Compound  Symmetry  Case  Theory  Result
ordered BeSnAs<sub>1.5</sub>P<sub>0.5</sub>  C2, #5  C incorporated on the As sublattice (C<sub>As</sub>), site 4c at 0.25 0.74 0.7  HSE06  acceptor ionization energy (0/1-) 0.03 eV; (0/1-) thermodynamic transition level below the conduction band edge 1.33 eV
BiS<sub>2</sub>  C2/m, #12  Br incorporated on the S sublattice (Br<sub>S</sub>), site 4i at 0.16 0 0.84  r²SCAN+rVV10 with HSE06 band edges  (1+/1-) thermodynamic transition level above the valence band edge 1.27 eV; (1+/1-) thermodynamic transition level below the conduction band edge 0.42 eV
Sr(OH)2  Pnma  interstitial H  HSE06  (1+/1-) thermodynamic transition level above the valence band edge 4.11 eV; (1+/1-) thermodynamic transition level below the conduction band edge 1.81 eV
anorpiment (As<sub>2</sub>S<sub>3</sub>)  -  S antisite on the As site (S<sub>As</sub>), site 2i at 0.19 0.83 0.16  r²SCAN+rVV10 with HSE06 band edges  acceptor ionization energy (0/1-) 1.18 eV; (0/1-) thermodynamic transition level below the conduction band edge 1.46 eV